Calculated properties

GGA-PBEsol gives Y2TiNbGe2 (P-4m2) a single-crystal elastic constant C33 of 176.2 GPa, a single-crystal elastic constant C44 of 60.54 GPa, a largest local magnetic moment (spin contribution) of 0.132 μ_B, a direction-averaged ωp of 2.744 eV, an intraband plasma frequency ωp (E ∥ ab) of 3.069 eV and a c-axis Drude plasma frequency of 1.938 eV.

GGA-PBEsol gives V2Mn (I4/mmm) (biaxially strained by -1% in the (110) plane) (remark: without LO-TO splitting) a highest-frequency Γ mode without LO–TO splitting of 368 cm^-1.

PET-MAD-S 1.6 (machine-learned potential) predicts that Zr2Al (P-62m) has an average volume per atom of 21.3 Å³/atom.

GGA-PBEsol predicts that BaPtInSn2 (Imm2) (biaxially strained by -1.6% in the (001) plane) has an average volume per atom of 25.9 Å³/atom.